Within r²SCAN+rVV10, Tl9CeTe6 in I4/m is found to have an electron density of states mass of 0.33 m_e, an effective density of conduction states at 300 K of 4.7e+18 per cm³, a distance to the next conduction band of its spin of 0.29 eV, a distance to the conduction bottom of the other spin of 0.02 eV, a hole density of states mass of 15 m_e and an effective density of valence states at 300 K of 1.5e+21 per cm³.
VO(HPO4)·4H2O in P-1 was studied in r²SCAN+U+rVV10, where its electron density of states mass equals 17 m_e, its effective density of conduction states at 300 K equals 1.8e+21 per cm³, its distance to the next conduction band of its spin equals 0.00 eV, its distance to the conduction bottom of the other spin equals 0.75 eV, its hole mass equals 7.3 m_e and its hole density of states mass equals 6.7 m_e.
Within r²SCAN+U+rVV10, MnCu$_{2}$KCl$_{8}$ in P$\bar{1}$, no. 2 is found to have an electron density of states mass of 5.0 m_e, an effective density of conduction states at 300 K of 2.8e+20 per cm³, a distance to the next conduction band of its spin of 0.09 eV, a hole mass of 3.5 m_e, a hole density of states mass of 5.6 m_e and an effective density of valence states at 300 K of 3.3e+20 per cm³.
C$_{10}$H$_{22}$Br$_{2}$N$_{2}$ in C2/c, no. 15 was studied in r²SCAN+rVV10, where its electron density of states mass equals 1.4 m_e, its effective density of conduction states at 300 K equals 4.2e+19 per cm³, its distance to the next conduction band equals 0.34 eV, its hole mass equals 13 m_e, its hole density of states mass equals 12 m_e and its effective density of valence states at 300 K equals 1e+21 per cm³.
Within DFT (r2SCAN), VCdNaO$_{4}$ in Cmcm, no. 63 is found to have an electron density of states mass of 4.1 m_e, an effective density of conduction states at 300 K of 2e+20 per cm³, a distance to the next conduction band of 0.01 eV, a hole mass of 1.9 m_e, a hole density of states mass of 1.8 m_e and an effective density of valence states at 300 K of 5.8e+19 per cm³.
Within r²SCAN+rVV10, K$_{2}$AtBr in R$\bar{3}$m, no. 166 is found to have an electron density of states mass of 0.32 m_e, an effective density of conduction states at 300 K of 4.6e+18 per cm³, a distance to the next conduction band of 1.78 eV, a hole mass of 2.3 m_e, a hole density of states mass of 4.6 m_e and an effective density of valence states at 300 K of 2.5e+20 per cm³.
RbC$_{4}$N$_{5}$ in P2$_{1}$/c, no. 14 was studied in DFT (r2SCAN), where its electron density of states mass equals 7.8 m_e, its effective density of conduction states at 300 K equals 5.5e+20 per cm³, its distance to the next conduction band equals 0.00 eV, its hole mass equals 25 m_e, its hole density of states mass equals 13 m_e and its effective density of valence states at 300 K equals 1.2e+21 per cm³.
TlSbSe$_{2}$ in P2$_{1}$/m, no. 11 was studied in r²SCAN+rVV10, where its electron density of states mass equals 0.34 m_e, its effective density of conduction states at 300 K equals 5e+18 per cm³, its distance to the next conduction band equals 0.45 eV, its hole mass equals 0.35 m_e, its hole density of states mass equals 0.68 m_e and its effective density of valence states at 300 K equals 1.4e+19 per cm³.
CuAu-I In$_{0.5}$Al$_{0.5}$As was studied in r²SCAN+rVV10, where its electron density of states mass equals 0.097 m_e, its effective density of conduction states at 300 K equals 7.6e+17 per cm³, its distance to the next conduction band equals 0.67 eV, its hole mass equals 0.40 m_e, its hole density of states mass equals 0.93 m_e and its effective density of valence states at 300 K equals 2.3e+19 per cm³.
PbCoS$_{2}$O$_{8}$ in C2/m, no. 12 was studied in r²SCAN+U, where its electron density of states mass equals 18 m_e, its effective density of conduction states at 300 K equals 2e+21 per cm³, its distance to the next conduction band of its spin equals 0.74 eV, its hole mass equals 5.7 m_e, its hole density of states mass equals 6.0 m_e and its effective density of valence states at 300 K equals 3.6e+20 per cm³.
BaCuP2O7 in P-1 was studied in DFT (r2SCAN), where its electron density of states mass equals 15 m_e, its effective density of conduction states at 300 K equals 1.4e+21 per cm³, its distance to the next conduction band of its spin equals 0.00 eV, its hole density of states mass equals 22 m_e, its effective density of valence states at 300 K equals 2.7e+21 per cm³ and its distance to the next valence band of its spin equals 0.02 eV.
Within DFT (r2SCAN), MgYb$_{2}$S$_{4}$ thiospinel is found to have an electron density of states mass of 7.7 m_e, an effective density of conduction states at 300 K of 5.4e+20 per cm³, a distance to the next conduction band of its spin of 0.00 eV, a hole mass of 2.3 m_e, a hole density of states mass of 1.8 m_e and an effective density of valence states at 300 K of 6.3e+19 per cm³.
SrMoP$_{2}$O$_{8}$ in P$\bar{1}$, no. 2 was studied in r²SCAN+U, where its electron density of states mass equals 23 m_e, its effective density of conduction states at 300 K equals 2.8e+21 per cm³, its distance to the next conduction band of its spin equals 1.13 eV, its hole mass equals 38 m_e, its hole density of states mass equals 18 m_e and its effective density of valence states at 300 K equals 1.9e+21 per cm³.
MnHfS$_{3}$O$_{12}$ in R3c, no. 161 was studied in r²SCAN+U, where its electron density of states mass equals 7.0 m_e, its effective density of conduction states at 300 K equals 4.7e+20 per cm³, its distance to the next conduction band of its spin equals 0.00 eV, its hole density of states mass equals 28 m_e, its effective density of valence states at 300 K equals 3.8e+21 per cm³ and its distance to the next valence band of its spin equals 0.00 eV.
Within DFT (r2SCAN), AuZnF$_{6}$ in R$\bar{3}$, no. 148 is found to have an electron density of states mass of 5.5 m_e, an effective density of conduction states at 300 K of 3.2e+20 per cm³, a distance to the next conduction band of its spin of 0.23 eV, a hole mass of 3.8 m_e, a hole density of states mass of 3.6 m_e and an effective density of valence states at 300 K of 1.7e+20 per cm³.
SnNa$_{4}$KSb$_{3}$ in P2$_{1}$/c, no. 14 was studied in r²SCAN+rVV10, where its electron density of states mass equals 1.3 m_e, its effective density of conduction states at 300 K equals 3.9e+19 per cm³, its distance to the next conduction band equals 0.00 eV, its hole mass equals 0.74 m_e, its hole density of states mass equals 1.0 m_e and its effective density of valence states at 300 K equals 2.5e+19 per cm³.
BaNi2F6 in P-31m was studied in r²SCAN+U, where its electron density of states mass equals 10 m_e, its effective density of conduction states at 300 K equals 7.9e+20 per cm³, its distance to the next conduction band of its spin equals 0.01 eV, its distance to the conduction bottom of the other spin equals 0.33 eV, its hole mass equals 6.6 m_e and its hole density of states mass equals 5.2 m_e.
C$_{16}$H$_{16}$BrNO in P2$_{1}$, no. 4 was studied in r²SCAN+rVV10, where its electron density of states mass equals 6.6 m_e, its effective density of conduction states at 300 K equals 4.2e+20 per cm³, its distance to the next conduction band equals 0.00 eV, its hole mass equals 4.3 m_e, its hole density of states mass equals 6.0 m_e and its effective density of valence states at 300 K equals 3.7e+20 per cm³.
Within DFT (r2SCAN), TaAlMg$_{2}$N$_{4}$ in Pmn2$_{1}$, no. 31 is found to have an electron density of states mass of 1.6 m_e, an effective density of conduction states at 300 K of 5.1e+19 per cm³, a distance to the next conduction band of 0.08 eV, a hole mass of 1.7 m_e, a hole density of states mass of 2.7 m_e and an effective density of valence states at 300 K of 1.1e+20 per cm³.
Rb$_{2}$B$_{2}$S$_{7}$ in C2/c, no. 15 was studied in r²SCAN+rVV10, where its electron density of states mass equals 3.4 m_e, its effective density of conduction states at 300 K equals 1.6e+20 per cm³, its distance to the next conduction band equals 0.04 eV, its hole mass equals 4.2 m_e, its hole density of states mass equals 4.5 m_e and its effective density of valence states at 300 K equals 2.4e+20 per cm³.
HgNaF$_{4}$ in C2/m, no. 12 was studied in DFT (r2SCAN), where its electron density of states mass equals 11 m_e, its effective density of conduction states at 300 K equals 9.6e+20 per cm³, its distance to the next conduction band of its spin equals 3.05 eV, its hole mass equals 15 m_e, its hole density of states mass equals 19 m_e and its effective density of valence states at 300 K equals 2.1e+21 per cm³.
CuTlKCl$_{3}$ in Cmcm, no. 63 was studied in r²SCAN+rVV10, where its electron density of states mass equals 0.51 m_e, its effective density of conduction states at 300 K equals 9.2e+18 per cm³, its distance to the next conduction band equals 0.25 eV, its hole mass equals 5.0 m_e, its hole density of states mass equals 4.9 m_e and its effective density of valence states at 300 K equals 2.7e+20 per cm³.
Within DFT (r2SCAN), Au$_{2}$CaF$_{8}$ in I422, no. 97 is found to have an electron density of states mass of 4.8 m_e, an effective density of conduction states at 300 K of 2.6e+20 per cm³, a distance to the next conduction band of 0.13 eV, a hole mass of 3.1 m_e, a hole density of states mass of 5.4 m_e and an effective density of valence states at 300 K of 3.2e+20 per cm³.
Within r²SCAN+rVV10, AgH2Cl4 in P-1 is found to have an electron density of states mass of 11 m_e, an effective density of conduction states at 300 K of 9.1e+20 per cm³, a distance to the next conduction band of its spin of 0.00 eV, a hole mass of 5.6 m_e, a hole density of states mass of 9.5 m_e and an effective density of valence states at 300 K of 7.3e+20 per cm³.
RbHg₂ScF₈ in No. 2 was studied in DFT (r2SCAN), where its electron density of states mass equals 0.73 m_e, its effective density of conduction states at 300 K equals 1.6e+19 per cm³, its distance to the next conduction band equals 1.68 eV, its hole mass equals 2.9 m_e, its hole density of states mass equals 8.1 m_e and its effective density of valence states at 300 K equals 5.7e+20 per cm³.
GaS$_{2}$BrO$_{8}$ in C2/m, no. 12 was studied in DFT (r2SCAN), where its electron density of states mass equals 2.6 m_e, its effective density of conduction states at 300 K equals 1.1e+20 per cm³, its distance to the next conduction band equals 2.13 eV, its hole mass equals 3.4 m_e, its hole density of states mass equals 6.1 m_e and its effective density of valence states at 300 K equals 3.8e+20 per cm³.
Within r²SCAN+rVV10, CsK2AgO in P4/mmm is found to have an electron density of states mass of 0.44 m_e, an effective density of conduction states at 300 K of 7.3e+18 per cm³, a distance to the next conduction band of 2.49 eV, a hole mass of 1.2 m_e, a hole density of states mass of 4.1 m_e and an effective density of valence states at 300 K of 2.1e+20 per cm³.
Zn(H$_{2}$PO$_{2}$)$_{2}$·H$_{2}$O in P2$_{1}$/c, no. 14 was studied in DFT (r2SCAN), where its electron density of states mass equals 1.8 m_e, its effective density of conduction states at 300 K equals 6e+19 per cm³, its distance to the next conduction band equals 0.25 eV, its hole mass equals 2.9 m_e, its hole density of states mass equals 4.7 m_e and its effective density of valence states at 300 K equals 2.5e+20 per cm³.
GaGdRb$_{2}$Si$_{4}$O$_{12}$ in C2/c, no. 15 was studied in DFT (r2SCAN), where its electron density of states mass equals 0.54 m_e, its effective density of conduction states at 300 K equals 1e+19 per cm³, its distance to the next conduction band of its spin equals 0.23 eV, its hole mass equals 16 m_e, its hole density of states mass equals 11 m_e and its effective density of valence states at 300 K equals 8.7e+20 per cm³.
Mg$_{2}$Fr$_{3}$F$_{7}$ in I4/mmm, no. 139 was studied in DFT (r2SCAN), where its electron density of states mass equals 0.41 m_e, its effective density of conduction states at 300 K equals 6.7e+18 per cm³, its distance to the next conduction band equals 0.75 eV, its hole mass equals 2.8 m_e, its hole density of states mass equals 11 m_e and its effective density of valence states at 300 K equals 9.5e+20 per cm³.
Within r²SCAN+rVV10, PuTlNa$_{2}$Cl$_{6}$ in R3, no. 146 is found to have an electron density of states mass of 22 m_e, an effective density of conduction states at 300 K of 2.7e+21 per cm³, a distance to the next conduction band of its spin of 0.03 eV, a distance to the conduction bottom of the other spin of 1.66 eV, a hole density of states mass of 25 m_e and an effective density of valence states at 300 K of 3.2e+21 per cm³.
Within DFT (r2SCAN), V$_{2}$KRbCs$_{2}$O$_{7}$ in C2/m, no. 12 is found to have an electron density of states mass of 4.1 m_e, an effective density of conduction states at 300 K of 2.1e+20 per cm³, a distance to the next conduction band of 0.05 eV, a hole mass of 14 m_e, a hole density of states mass of 17 m_e and an effective density of valence states at 300 K of 1.7e+21 per cm³.